DFT results

compound & symmetry & system & functional & remark & result \\
\hline
Hf$_3$TiC$_4$ & Cmmm & substitutional Nb on the Hf site (site 2 of 2), 16.7% Nb doping & PBE & - & density of electronic states g(E) within roughly 0.4 eV on either side of the Fermi level 0.184 states/eV per atom \\
CoAg & P-6m2 & - & PBEsol & without LO-TO splitting & maximum zone-center phonon frequency (no LO-TO splitting) 228 cm-1 \\